Calculated properties

tetragonal ordered Sr0.5Ca0.5TiO3 (space group I-42m, No. 121) was studied in r²SCAN (remark: doubtful: the cell and its end members may not have kept one structure), where its alloy formation enthalpy from the I4/mcm parent compounds SrTiO3 and CaTiO3 equals 7.898 meV per atom.